Calculated properties

compound & space group & case & method & result \\
\hline
Mn2FePd9 & P-3m1 & fixed Mn2FeNi9 cell & HSE06 & near-Fermi-level density of states (DOS, window half-width ≈ 0.4 eV) 0.354 states/eV per atom; near-E_F spin polarization -43.11 %; maximum site-projected spin moment 4.052 Bohr magnetons \\
Fe2InSi & P4/mmm & (110)-layered antiferromagnetic order & HSE06 & near-Fermi-level density of states (DOS, window half-width ≈ 0.4 eV) 0.527 states/eV per atom; maximum site-projected spin moment 2.301 Bohr magnetons \\